First-principles data

Crystal; System; Theory; Remark; Energy of desorption [eV]
otherwise clean InP(110); reaction In(CH3)2* → InCH3* + CH3(g) (desorption of a radical) at a surface P atom, 1.47 nm² cell; rev-vdW-DF2//r²SCAN+rVV10; "not checked against measurements; includes a rearrangement of the surface"; 2.21
otherwise hydrogen-terminated diamond(111); reaction Cl* → Cl(g) (desorption of a radical) at a surface C atom, H bonded to a neighbouring C, A = 0.88 nm² per cell; ωB97M-V//r²SCAN+rVV10; not checked against measurements; 3.99